Computed values

crystal	symmetry	system	theory	result
Mo4GeSi7	Pmm2	-	BEEF-vdW	formation energy per atom -0.4 eV per atom
rock-salt InN	-	under biaxial strain of -2.4% in the (110) plane	GFN1-xTB (tight binding)	min. optical phonon freq. at Γ (imag. as negative) 248.5 cm⁻¹
GaAl₂NP₂	#8	-	PET-MAD-S 1.6 (machine-learned potential)	cell volume per atom 17 Å^3/atom
ST12 Ge	-	under +3.38% shear between [110] and [001]	r²SCAN	computed direct gap Eg,dir 0.711 eV